Simulation summary

Calculations on Al₂PO₅ (#2) with PBEsol (remark: doubtful) yield a hole mass (harmonic mean over directions) of 4.200 m_e. With LDA+U, we obtain for InCr₃O₄Cl₄ (#25) a hole mass (harmonic mean over directions) of 1.061 m_e and a largest spin moment on one atom of 2.981 μB. With r²SCAN, we obtain for a neutral Ta vacancy in Ta2VC3 (I4/mmm) (30-atom cell) a mean outward shift of the defect site's first shell of neighbours of 0.039 Å and a largest shift of a host atom of 0.175 Å. With PBE+D3(BJ), we obtain for Bi₄ZnCdS₈ (#82) (remark: doubtful: it includes the strain energy of another functional's geometry) an energy of mixing from Bi2CdS4 and Bi2ZnS4 in the I-42d structure of 4.068 meV/atom.